[r2SCAN+rVV10] amorphous SiO2 with 4.1 OH per nm², C atom (in C3H9HfNO; bonded to 2 H, N and C) of the adsorbed product of the step (O)2Hf(NEtMe)2* + H2O → (O)2Hf(NEtMe)(OH)* + HNEtMe (earlier: Hf(NEtMe)4 binds at O-H and loses NEtMe as HNEtMe, then the grafted group loses NEtMe as HNEtMe to another O-H), coverage 0.69 per nm² (remark: one small patch, and a learned potential made the glass; the surface is metastable, as it has a lower form; the product may have lower forms): bond length d(C-H) = 1.10 Å, bond length d(C-N) = 1.46 Å, C-C bond distance = 1.52 Å, perpendicular height above the outermost heavy atom of the adsorbate-free substrate = -0.3 Å